Co3Rh3Ir3V2Ta [P-1, No. 2] / optB86b-vdW (remark: doubtful: it includes the strain energy of another functional's geometry) / alloy formation enthalpy from the Pmmm parent compounds VIrRhCo and TaIrRhCo 13.22 meV atom⁻¹